hexagonal ZrC in P6/mmm, at the lattice parameters of ZrO by DFT-PBEsol -> frequency of the lowest Γ-point optical mode (negative values denote imaginary frequencies) 96.53 1/cm
WSTe in P-3m1, +0.8% biaxial strain in the (0001) plane by PET-MAD-S 1.6+D3(BJ) (machine-learned potential) -> energy relative to the unstrained structure 1.521 meV per atom, mean in-plane stress σ∥ (positive = tensile) 1.382 GPa
monoclinic ordered Ga0.5Al0.5P0.75Sb0.25 in C2, at the lattice parameters of Ga2Al2As3Sb by PET-OMAD-S (machine-learned potential) (remark: without LO-TO splitting) -> highest optical phonon frequency at Γ 372 1/cm
triclinic ordered AgAlSeTe0.5S0.5 in P1, external pressure of 4 GPa by DFT-r2SCAN -> cell parameter a 5.776 angstrom, b-axis lattice constant 6.093 angstrom, c-axis lattice parameter 6.717 angstrom, density 5.227 g/cm^3, ⟨dNN⟩ 2.378 angstrom, d_min(S–first shell) 2.245 angstrom